First-principles data

Formula & Space group & Method & Result \\
\hline
CrNiGe & P-62m & r2SCAN & shear modulus G 74.8 GPa; elastic modulus 191 GPa; Poisson's ratio 0.28; theoretical density 7.60 g/cm³; K 142 GPa; universal anisotropy factor A$_U$ 0.12 \\
Ca$_2$AlMoO$_5$ & Cc & HSE06 & theoretical minimum direct energy gap 2.79 eV \\
Sr$_2$Zn$_5$Ge & Cmcm & r2SCAN & ρ × λ (worst axis) 27.7 ×10⁻¹⁶ Ω m²; current spin polarization 3 % \\
NbVP & P$\bar{6}$2m & r2SCAN & Nb 4d orbital occupancy per atom 4.4; band center ε_4d − E$_F$ of occupied Nb states -3.02 eV; V 3d orbital occupancy per atom 4.1; band center ε_3d − E$_F$ of occupied V states -1.86 eV; P 3p orbital occupancy per atom 3.6; band center ε_3p − E$_F$ of occupied P states -5.11 eV \\
K$_2$BaCeS$_4$ & Imma & r2SCAN+rVV10 & hole mass along the b-axis 1.1 mₑ; effective hole mass parallel to a 1.4 mₑ; c-axis hole effective mass 1.4 mₑ \\
Ag$_2$Zn$_2$Al$_3$ & P2$_1$/c & r2SCAN & hyperbolic bandwidth 0.00 eV; average interband ε₂ between 800 and 2500 nm 76 \\
SrSnSe$_2$ & Cm & r2SCAN with spin–orbit coupling & valence-band spin splitting 49 meV; linear spin-splitting coefficient for holes 1.3 eV Å; spin-orbit-induced spin splitting in the conduction band 96 meV; spin-splitting coefficient α for conduction electrons 1.5 eV Å \\
LaCuAs$_2$ & I4/mmm & r2SCAN & mean La Bader volume 21.3 Å3; mean Cu Bader volume 13.2 Å3; mean As Bader volume 24.4 Å3 \\